* Ba3LaAu2Ga6 (space group P6/mmm): DFT-r2SCAN Vzz(Au) 47.1 ×10²¹ V/m², Au-site field-gradient asymmetry parameter 0.00, absolute value of the nuclear quadrupole coupling constant of gold 623 MHz, position of the highest-frequency peak in the gold NQR spectrum 311 MHz
* CrIrTe4 (space group C2/m), 193Ir nuclear gamma resonance (NGR) spectrum: r²SCAN+rVV10 QS(Ir) -0.75 mm/s, Vzz(Ir) -4.82 ×10²¹ V/m², Ir-site field-gradient asymmetry parameter 0.15
* C4H4Li2O6 (space group Cc), at 300 K: r²SCAN+rVV10 κL along a 3.7 W m⁻¹ K⁻¹, κL,b 2.9 W m⁻¹ K⁻¹, lattice thermal conductivity along the c axis 1.4 W m⁻¹ K⁻¹
* MgTi2FeIr2Ga2 (space group P-4m2): DFT-r2SCAN Curie–Weiss temperature 15 K
* Fe8As (space group I4/mmm): r²SCAN + spin-orbit coupling orbital magnetic moment of arsenic with spins along c 0.002 μ_B, As orbital moment for magnetization along the a axis 0.004 μ_B
* cubic ScF3: SCAN elastic constant C12 18.9 GPa, elastic constant C13 18.9 GPa
* BaCaGa4O8 (space group Imm2), Co_Ga center: r²SCAN with HSE06 band edges (remark: further charges may be stable) ε(+2/+1) − Ev 0.25 eV
* Fe7C3 (space group P63mc): r²SCAN + spin-orbit coupling magnetocrystalline anisotropy constant 0.051 MJ/m³, MCA energy 0.0042 meV per magnetic atom
* Cr(SO4)F (space group C2/c): r²SCAN+U vibrational contribution to the free energy at 600 K 0.0 meV/atom
* Fe3PtAs8 (space group P2/m): DFT-r2SCAN mean Bader charge on iron atoms 0.38 e, mean Bader charge on platinum atoms -0.35 e, mean Bader charge on arsenic atoms -0.10 e
* CaAlTaO5 (space group C2/c), Al_Ta center, in the growth that favours it most: r²SCAN with HSE06 band edges formation energy ΔEf with the Fermi level at the center of the bandgap 0.97 eV
* CaAg2V4O12 (space group P4/nbm), electron transport: r²SCAN + spin-orbit coupling (remark: The electrons are so heavy that they may hop rather than move in bands, which the calculation assumes) (PF/τ)_max (300 K) 6.8 ×10¹⁰ W/(m K² s), (PF/τ)_max (600 K) 6.4 ×10¹⁰ W/(m K² s), (PF/τ)_max (900 K) 5.8 ×10¹⁰ W/(m K² s)
* ZnV2Te4 (space group I41/amd): r²SCAN + spin-orbit coupling orbital magnetic moment of tellurium with spins along c 0.020 μ_B, Te orbital moment for magnetization along the a axis 0.018 μ_B
* Y2IrCu2 (space group C2/c), 193Ir nuclear gamma resonance (NGR) spectrum: DFT-r2SCAN QS(Ir) 3.04 mm/s, Vzz(Ir) 19.3 ×10²¹ V/m², Ir-site field-gradient asymmetry parameter 0.37
* CuAu2Br6 (space group P21/c), 197Au Mössbauer spectrum: r²SCAN+rVV10 QS(Au) 0.78 mm/s, Vzz(Au) 7.30 ×10²¹ V/m², Au-site field-gradient asymmetry parameter 0.20
* MgIrSn3 (space group C2/m), 193Ir nuclear gamma resonance (NGR) spectrum: DFT-r2SCAN QS(Ir) 1.15 mm/s, Vzz(Ir) 7.09 ×10²¹ V/m², Ir-site field-gradient asymmetry parameter 0.54
* Ca2ZrO4 (space group Pbam), Nb_Zr center: r²SCAN with HSE06 band edges classical hole capture barrier (q = 0) 1.73 eV
* rhombohedral KBiS2(10-14)/SiO2(100) (I-42d) interface: r²SCAN+rVV10 work of separation per unit area 0.19 J/m2, interfacial dipole energy -0.95 eV
* LaIrP (space group P213): DFT-r2SCAN absolute value of the nuclear quadrupole coupling constant of iridium 634 MHz, position of the highest-frequency peak in the iridium NQR spectrum 317 MHz
* CuInO(PO4) (space group Pnma), at 300 K: DFT-r2SCAN c-axis κph within one 100 nm crystallite 2.9 W m⁻¹ K⁻¹
* Fe4ZnC (space group C2/c): r²SCAN + spin-orbit coupling Zn orbital moment for magnetization along [−0.04 0 1] -0.002 μ_B, C orbital moment for magnetization along [−0.04 0 1] -0.003 μ_B, orbital magnetic moment of zinc with spins along the b axis -0.002 μ_B, orbital magnetic moment of carbon with spins along the b axis -0.002 μ_B
* Mg2In9Ga (space group P4/mmm): DFT-r2SCAN convex hull distance ΔE_hull 48 meV/atom
* Pt2CuB (space group Cmcm): DFT-r2SCAN Vzz(Pt) -10.9 ×10²¹ V/m², Pt-site field-gradient asymmetry parameter 0.94
* Co2PdPt3 (space group P4/mmm): r²SCAN + spin-orbit coupling MCA energy 1.4 meV per magnetic atom, magnetic anisotropy field HK 17 T